DFT results

crystal & case & functional & remark & binding energy E$_{b}$ of the hafnium 4f7/2 level with respect to the vacuum level of the surface without adsorbates (calibrated to one measured line) [eV] \\
\hline
aminated (001)-oriented monoclinic HfO$_{2}$ with surface densities of 3.8 nm⁻² for bridging NH$_{2}$ and 3.8 nm⁻² for bridging OH & surface Hf atom (bonded to 6 O, and to O of the adsorbate; 1.6 Å below the adsorbate-free surface's top heavy atom) beside reacted W(CO)6 (turned into C6H2NO6W (with NH2 from the slab, on Hf)), areal coverage of 0.95 per square nanometer & r²SCAN ΔSCF on r²SCAN+rVV10 geometries & its lab check passed, but had no case like this; the surface is metastable, as it has a lower form; its calibration, in a metal, may not carry over; other products may be lower; less sure for a transition metal in a compound & 20.83 \\